First-principles data

[PET-OMat-S (machine-learned potential)] YRhIn2 (Cmcm): ΔH_f = -0.63 eV per atom
[TPSS] HfTiO (P2/m), superlattice with a 1 + 1 repeat (remark: doubtful: it includes the strain energy of another functional's geometry): ΔH_f = -1.82 eV per atom
[PET-MAD-S 1.6 (machine-learned potential)] MgCdScN (P2/c), superlattice with a 2 + 2 repeat: ΔH_f = -0.07 eV per atom
[DFT (r2SCAN)] ordered Zr0.5Ti0.5Ge2 (Amm2): ΔH_f = -0.51 eV per atom
[PET-MAD-S 1.6 (machine-learned potential)] CrB-type YGe: ΔH_f = -0.99 eV per atom
[MACE-MPA-0 (machine-learned potential)] dysprosium trihydride (P63/mmc): ΔH_f = -0.68 eV per atom
[LAK] orthorhombic nickel germanide: ΔH_f = -0.15 eV per atom
[RPA@r2SCAN] AlB2-type tungsten diboride: ΔH_f = -0.06 eV per atom